DFT results

DFT (r2SCAN) gives orthorhombic Pd₆AuIn₅ (Immm) an interband ε2 (0.5 eV) of 40, an interband ε2 (0.75 eV) of 11, an interband ε2 (1 eV) of 4.9, an interband ε2 (1.25 eV) of 2.8, an interband ε2 (1.5 eV) of 1.8 and an interband ε2 (2 eV) of 3.7.